{"formula": "Ag2In2TeS3", "sg": "C2", "xc": "HSE06@PBE", "theoretical VBM–CBM gap [eV]": 1.23}